Simulation summary

| formula | system | theory | remark | result |
|---|---|---|---|---|
| initially bare cubic TaN(100), after adsorbing 7.8 H per nm² | removal of one surface atom as TaH(g), 0.77 nm² cell | RPBE//r2SCAN+rVV10 | not checked against measurements; a rebuilt layer, which a real surface needn't reach; an upper bound; r2SCAN+rVV10's magnetism here may be an artefact; the starting surface has a lower form | removal energy (at the easiest site found, with any ligands taken from the surface) 7.41 eV |
| 3C-CSi | tungsten at the silicon position, 3C polytype, charge +1, spin 1/2, about D2d symmetry, nucleus: W with 4 C at 1.99 Å, part of the defect and with the most spin | PBEsol on HSE06 geometries | transition-metal guests' couplings missed their lab check; not a gapped ground state in this method; much of the isotropic part may be the PAW potential's error; the PAW potential made test molecules' isotropic parts too large; the orbital term is left out, and may be large; the isotropic part lacks core polarization | isotropic ¹⁸³W hyperfine coupling a -49.5 MHz |
| polar o-Hf₀.₅Zr₀.₅O₂ co-doped on the cation sublattice with La (6.25%) and P (6.25%) | zero external stress, random alloy modelled by one Hf₁₄Zr₁₄La₂P₂O₆₄ SQS | HSE06 on r2SCAN+rVV10 geometries | not checked against measurements; the polar phase is strongly distorted; a more distorted form of the stress-free polar phase is lower | computed band gap (counting any defect levels) 5.3 eV |
| sinoite (N₂OSi₂) | silicon vacancy paired with fluorine at the oxygen position, charge state -1, C1 symmetry | RPBE at r2SCAN's lattice | - | bond length F-Si (at the defect) 1.602 Å |